First-principles data

| crystal | symmetry | case | method | remark | result |
|---|---|---|---|---|---|
| methylated amorphous SiO2 (a model of SiOCH), with 2.8 Si-CH3 and 1.4 OH per nm² | - | reaction O-H* + Ru(tmm)(CO)3 → O-Ru(CO)3(tmm·H)* (Ru(tmm)(CO)3 = tricarbonyl(trimethylenemethane)ruthenium) at a full inhibitor layer of octylphosphonic acid (bound by OctPO3H2 + OH* → PC8H18O3* + H2O; 0.7 per nm²), 1.45 nm² cell | optB88-vdW//r²SCAN+rVV10 | not checked against measurements; one patch of a glass that a learned potential made; the slab may have a lower form | transition-state energy (relative to the separated reactants) 1.66 eV; activation barrier (from the adsorbed state) 2.54 eV; shift of the transition-state energy by the inhibitor (inhibited less uninhibited surface, each at its best site) 1.44 eV; reaction energy (from the separated reactants to the adsorbed products) 0.69 eV |
| the aqueous cleavage of the Ge-Ge bond of Ge(SiH3)2(OH)-GeH3 (a cluster model of SiGe) by OH⁻ | - | 3 further explicit waters, etchant at 1 mol/L, associative path | ωB97M-V/SMD//B3LYP-D4 | this method missed its lab check | Gibbs energy of the product complex relative to the separated reactants (25 °C) 20.0 kJ/mol |
| adsorbed Ir atom on the Si-terminated IrSi(011) surface (axes b < a < c) | - | - | rev-vdW-DF2 | - | net Bader charge on the adsorbate -0.90 e; work function change on adsorption (one adsorbate per 1.57 nm²) -0.04 eV; highest harmonic wavenumber of the adsorbate 156 cm-1 |
| amorphous InGaZnO4 (cooled at 270 K/ps) | - | O atom (bonded to 3 Ga; to 1 In and 3 Ga without the defect; 3.38 Å from the defect) at an O vacancy (charge +2; the missing O was bonded to 1 In and 2 Ga; nearest metals Ga at 2.1 Å, In at 2.2 Å, Ga at 2.4 Å, Zn at 3.0 Å and Ga at 3.0 Å) | r²SCAN | such values missed their lab check; a learned potential made the glass; includes a lasting rearrangement of the glass | quadrupole coupling C_Q of ¹⁷O 4.18 MHz; field-gradient asymmetry η 0.80 |
| non-crystalline HfO2 on top of a single WS2 monolayer | - | mean line of the regular S atoms inside the monolayer WS2 in a stack | r²SCAN ΔSCF on HSE06+D3(BJ) geometries | one small model of the interface | core-level S 2p3/2 binding energy (from the valence band maximum of monolayer WS2, calibrated to one measured line) 161.44 eV |
| an extra Cu atom in borosilicate glass with four B to 15 Si | - | charge +1, mean over cells' lowest sites | r²SCAN | this method missed its lab check; the glass is a bond-switching model | distance from Cu to its nearest atom 1.89 Å |
| (10-14)-oriented MgCl2 surface | - | ligand transfer Cl* + Sn(acac)2 → acac* + SnCl(acac), which hands acac to a top Mg atom (originally bonded to 5 Cl), 1.56 nm² cell | transition-state theory on HSE06-D3(BJ)//r²SCAN+rVV10 | r2SCAN+rVV10 missed its lab check on barriers; a lower path may exist; the products lie above the transition state | log10 of the rate constant of crossing the barrier in s⁻¹ (from the adsorbed state, 150 °C) 5.6; log10 of the rate constant of crossing the barrier in s⁻¹ (from the adsorbed state, 250 °C) 6.8; log10 of the rate constant of crossing the barrier in s⁻¹ (from the adsorbed state, 350 °C) 7.7 |
| gaseous BEt2Cl | - | name: chlorodiethylborane | ωB97X-D3(BJ) | - | Hirshfeld charge on the B atom 0.19 e; Hirshfeld charge on each ethyl ligand -0.04 e; Hirshfeld charge on the Cl atom -0.10 e |
| wurtzite GaN with silicon substituted on 12.5% of cation sites and a compensating cation-vacancy concentration of 4.17% of cation sites | - | stress-free, one quasi-random Ga40Si6N48 cell | GGA-PBEsol | not checked against measurements | static permittivity perpendicular to c (at fixed strain) 10.11; static permittivity along c (at fixed strain) 11.18 |
| Si(100)-(2×1) with every dimer capped by one NH2 and one H, the NH2 groups aligned on one side of the row | - | reacted CO (turned into CH2NO (with NH2 from the slab, on Si)), coverage 0.85 per nm² | r²SCAN on r²SCAN+rVV10 geometries | other products may be lower | shift of the vacuum level by the adsorbate (relative to the adsorbate-free surface) 0.17 eV |
| hydroxylated m-HfO2(-111) slab with 2.3 singly coordinated and 2.3 bridge-bonded OH groups per nm² of surface | - | Cl atom (in Cl3Si; bonded to Si, and to Hf of the surface; one of 2 alike) of the adsorbed product of the step O-H* + SiCl4 → O-SiCl3* + HCl, coverage 0.76 per nm² | r²SCAN on r²SCAN+rVV10 geometries | the product may have lower forms | Bader charge of Cl (ground state) -0.72 e; Bader charge of Cl (with the core hole, counting its charge) 0.00 e; adsorbate's gain of Bader electrons with the core hole (which overstates the charge transfer) 0.20; range of the initial-state Cl 2p3/2 shifts over the like atoms (highest less lowest) 0.19 eV |
| O–Zn pair (neutral atoms, isolated) | - | lowest electronic state found, head-on collision, by centre-of-mass energy | scalar-relativistic ωB97M-V | not checked against measurements | distance of closest approach (at 1 eV) 1.393 Å; distance of closest approach (at 3 eV) 1.315 Å; distance of closest approach (at 10 eV) 1.174 Å; distance of closest approach (at 30 eV) 0.997 Å; distance of closest approach (at 100 eV) 0.769 Å; distance of closest approach (at 300 eV) 0.568 Å |
| pristine C54-TiSi2(001) | - | tetrakis(dimethylamido)hafnium adsorbed on a full inhibitor layer of butylphosphonic acid (bound by BuPO3H2 → PC4H10O3* + H*; 3.8 per nm²), less one molecule per cell,, 1.57 nm² cell | r²SCAN+rVV10 | not checked against measurements; the slab has a lower form | molecular adsorption energy (negative if bound) -0.91 eV |
| isolated Au adatom on a freestanding 2H-phase WS2 monolayer biaxially stretched by 4% | - | - | HSE | such sites, shapes and spins missed their lab check | net spin moment (charge +1) 0.0 μB; distance from the Au atom to its nearest neighbour, S (charge +1) 2.26 Å; height of the Au atom above the sheet's outer atomic plane (charge +1) 2.18 Å; Bader charge of the Au atom (charge +1) 0.32 e; net spin moment (charge 0) 1 μB; distance from the Au atom to its nearest neighbour, S (charge 0) 2.39 Å |
| 4H-SiC | P63mc | Mn on Si's site, 4H polytype, quasi-cubic (k) Si site, charge -2, 5 unpaired electrons, no free-carrier scattering, 1e20 defects/cm³, averaged over directions | r²SCAN + T-matrix and Boltzmann transport | this method missed its lab check on dopants that give free carriers; leaves out scattering by the defect's spin or reorientation | lattice thermal conductivity at 300 K (with only the defect's mass change) 288 W/(m K) |
| tetragonal P42/nmc Hf0.5Zr0.5O2 with Ge substituting 9.38% of the cations | - | stress-free, one quasi-random Zr15Hf14Ge3O64 cell | r²SCAN | not checked against measurements | theoretical band gap (counting any defect levels) 4.7 eV |
| Ge | Fd-3m | Ge PKA, bonded to 4 Ge, 144-atom cell at 0 K, kicked about 3° off [100], 52° from pointing at a bonded neighbour, on a line that passes 1.9 Å from the Ge atom 1.5 Å ahead, one trajectory after a recoil of 17.2 eV | r²SCAN molecular dynamics | - | kinetic energy of the struck atom (at 59.53 fs) 6.57 eV; kinetic energy of the struck atom (at 89.51 fs) 0.35 eV; kinetic energy of the struck atom (at 133.52 fs) 0.05 eV; kinetic energy of the struck atom (at 201.02 fs) 0.76 eV; kinetic energy of the struck atom (at 297.63 fs) 0.27 eV; kinetic energy of the struck atom (at 446.23 fs) 0.10 eV |
| loss of a C atom from CHC* to the Si-terminated NbSi2(10-12) surface, leaving CH* + C* | - | - | rev-vdW-DF2 | - | C-C distance in the transition state (breaking bond) 2.00 Å; magnitude of the transition state's imaginary frequency (rigid slab) 347 cm-1; net Bader charge on the adsorbate in the transition state -2.72 e; zero-point correction to the forward barrier -0.09 eV |
| amorphous In-Zn mixed oxide with a molar In-to-Zn ratio of 1:3 | - | O atom (neighbours Zn at 1.95 Å (which has 4 O), Zn at 1.97 Å (4 O), Zn at 1.98 Å (4 O), Zn at 2.00 Å (5 O); 2.35 Å from the defect) at interstitial H (charge 0; as H on metal; nearest metals Zn at 1.7 Å, Zn at 1.8 Å, Zn at 2.8 Å, Zn at 2.9 Å and In at 2.9 Å) | LAK on r²SCAN geometries | a learned potential made the glass; the structure isn't a minimum in HSE06; this form is never the stable one in HSE06 | isotropic ¹⁷O hyperfine coupling -43.7 MHz; principal ¹⁷O hyperfine value (smallest in size) -16.8 MHz; principal ¹⁷O hyperfine value (middle in size) -17.0 MHz; principal ¹⁷O hyperfine value (largest in size) -97.4 MHz |
| rutile TiO2 with 2 Al for Ti and 1 O vacancy in 8 formula units | - | lowest arrangement found, (101) film strained 50% of the way to the lattice of MoO2, space group P1, the ideal rutile cell's axes, single domain at 0 K and fixed strain | DFT-LDA | the same calculation in r2SCAN+rVV10 missed its lab check; undoped rutile TiO2 comes out much too soft | mean static permittivity 45.6; static permittivity normal to the film 61.8; static permittivity along a 27.4; static permittivity along b 29.5; static permittivity along c 79.8 |
| a-In–Ga–Zn–O with cation ratio In:Ga:Zn = 3:1:2 | - | In atom (with a share of the trapped electrons; neighbours O at 2.10, 2.13 and 2.27 Å; nearest metal In at 2.98 Å; 2.0 Å from the defect) at an O vacancy holding one H (charge -1; as H on metal; the missing O was bonded to 4 In; nearest metals In at 1.9 Å, In at 2.0 Å, In at 2.3 Å, In at 2.3 Å and Ga at 3.5 Å) | r²SCAN ΔSCF | not checked against measurements; a learned potential made the glass; metals trap two of the electrons, and in HSE06 such forms are almost never as stable as charge +1; without the cell's charged background, about 0.2 eV higher per unit of positive charge | core-level In 3d binding-energy shift (relative to its element's mean in the defect-free film) -0.20 eV |
| wurtzite AlN(0001) capacitor with short-circuited Al(001) electrodes | - | 8 cation planes thick, fcc Al strained to fit the film, abrupt single-domain model | r²SCAN+rVV10 | not checked against measurements; an electrode reconstructed | out-of-plane electric field in the film (negative if it opposes the polarization) 0.2 MV/cm |
| Lu5In3 | P63/mcm | r2SCAN structure | r²SCAN + Boltzmann transport with a constant mean free path | not checked against measurements; a lower, magnetic state may exist | transverse orbital magnetoresistance Δρ/ρ (averaged over three axes, with field times mean free path at 100 T nm) 4.0 %; transverse orbital magnetoresistance Δρ/ρ (averaged over three axes, with field times mean free path at 1000 T nm) 98 %; longitudinal orbital magnetoresistance Δρ/ρ (averaged over three axes, with field times mean free path at 100 T nm) 1.8 %; longitudinal orbital magnetoresistance Δρ/ρ (averaged over three axes, with field times mean free path at 1000 T nm) 28 % |
| an isolated pair of neutral Si and S atoms | - | lowest electronic state found, head-on collision, by centre-of-mass energy | scalar-relativistic PBE0 | not checked against measurements | distance of closest approach (at 1000 eV) 0.4156 Å; distance of closest approach (at 3000 eV) 0.2505 Å |